Computed values

normal spinel TiMg2O4 was studied in AM05 (remark: doubtful), where its hole mass (harmonic mean over directions) equals 1.749 m_e.
Within PBEsol+D3(BJ), AlInPAs (R3m) (+2% biaxial strain in the (0001) plane) is found to have an energy relative to the unstrained cell of 8.331 meV/atom and a mean in-plane stress, positive in tension of 2.811 GPa.
Within PBEsol, a 2D sheet of GaIn3Te2Se2 (-2% uniaxial strain in its plane, at right angles to a shortest lattice vector) (remark: doubtful) is found to have an electron affinity of 4.35 eV.
PbSnSeTe (P4/mmm) was studied in r²SCAN, where its volume equals 31.3 Å³/atom.